Simulation summary

Within harmonic transition-state theory on optB88-vdW//rev-vdW-DF2, the reaction Rh(acac)3* → Rh(acac)2* + acac* on Rh(211) precovered with 5.6 O per nm² (1.78 nm² cell, acac: acetylacetonate) (remark: the same calculation in rev-vdW-DF2 missed its lab check on clean surfaces' barriers; DFT didn't follow the whole path; may be too fast, as any rise to the separated fragments isn't counted) is found to have a log10 of the forward rate constant in s⁻¹ (200 °C) of 3.3, a log10 of the forward rate constant in s⁻¹ (300 °C) of 5.2 and a log10 of the forward rate constant in s⁻¹ (400 °C) of 6.6.